DFT results

Bi2O3 (bismuth(III) oxide) (space group Fdd2, #43) by r2SCAN shifted to the HSE06 gap+SOC => zero-frequency electronic refractive index 2.50, high-frequency dielectric constant ε∞ 6.27, index of refraction n for 589 nm light 2.72, static electronic birefringence 0.185, birefringence (λ = 589 nm) 0.283, Abbe number Vd 7.7 [experiment: Bi2O3 (P21/c): refractive index 2.45 (at 589 nm)]